Computed values

r2SCAN meta-GGA predicts that an isolated O impurity in Ti$_5$MgN$_6$ (#12) has a heat of solution of O on N's site of -4.64 eV, a heat of solution of O on N's site at saturation of 1.30 eV and a change of volume by one atom of O on N's site of 0.7 Å³.